orthorhombic PuSiPO [Pmc21, orthorhombic] | r²SCAN | net magnetic moment μ 0.00 μB per atom
hexagonal Gd3Ag3Ge2Si [P-62m, hexagonal] | r²SCAN | net magnetic moment μ 0.00 μB per atom
Sc5In2Sb [I4/mcm] | r²SCAN | net magnetic moment μ 0.29 μB per atom
monoclinic Ba2Bi2CuMgF14 [C2/c, monoclinic] | r²SCAN | net magnetic moment μ 0.05 μB per atom
Y4Cu7O16 [P-1] | r²SCAN | net magnetic moment μ 0.00 μB per atom
cubic Mn2AuSe4 [Fd-3m, cubic] | r²SCAN | net magnetic moment μ 1.00 μB per atom
trigonal Al2MoF9 [P-3m1, trigonal] | r²SCAN+U | net magnetic moment μ 0.00 μB per atom
La2MnSi [Amm2] | r²SCAN | net magnetic moment μ 0.74 μB per atom
monoclinic Sr3CoNbO7 [Cm, monoclinic] | r²SCAN+U | net magnetic moment μ 0.00 μB per atom
Y8IrCu2 [C2/m] | r²SCAN | net magnetic moment μ 0.06 μB per atom
Na3Y3NpS8 [R-3m] | r²SCAN | net magnetic moment μ 0.00 μB per atom
orthorhombic Y2As [Cmcm, orthorhombic] | r²SCAN+rVV10 | net magnetic moment μ 0.22 μB per atom